Calculated properties

Q: What does DFT (PBE) give for GdNbN2 [P63/mmc]?
A: The bulk modulus is 225 GPa.